First-principles data

Task: estimate the PBEsol ΔSCF on r2SCAN+rVV10 geometries result for a surface Ru atom (bonded to 9 Ru, and to Cl of the adsorbate; 1.2 Å below the adsorbate-free surface's top heavy atom; one of 2 alike) beside reacted SiH2Cl2 (split into ClHSi (on O and Ru), H (on Ru) and Cl (on Ru)) on Ru(0001), with a quarter layer of O in hcp hollows (2×2) (coverage 0.99 per nm²) (remark: its lab check passed, but had no case like this; other products may be lower).
Answer: Ru 3d5/2 BE (vs. E_F, one-point calibration to experiment) 279.73 eV and ΔBE(Ru 3d5/2) vs. the substrate peak -0.26 eV